{"formula": "ordered In₀.₅Al₀.₅Bi", "sg": "P4̄m2, tetragonal", "xc": "HISS+SOC", "remark": "doubtful: the gap is so narrow that the bands may be crossed or inverted", "calculated smallest direct gap [eV]": 0.098}
{"formula": "Ta3NbCo4Ge4", "sg": "P-43m", "case": "+1% uniaxial strain along [110], other dimensions held", "xc": "DFT (PBEsol)", "calculated smallest direct gap [eV]": 1.485}